Computed values

Q: What does HSE06 hybrid DFT give for NiGe(BO3)2 [R-3] (remark: the magnetic order is undecided)?
A: The total magnetic moment per atom is 0.2 μB per atom.

Q: What does HSE06+D3 give for Ag2GeTe2Se [Cmc21]?
A: The total magnetic moment per atom is 0.0 μB per atom.

Task: estimate the r2SCAN meta-GGA result for TmCuGa3 [#107] (remark: 4f moments left out).
Answer: total magnetic moment per atom 0.0 μB per atom

Q: What does r2SCAN+rVV10 give for Cd2TeS [Pna21]?
A: The total magnetic moment per atom is 0.0 μB per atom.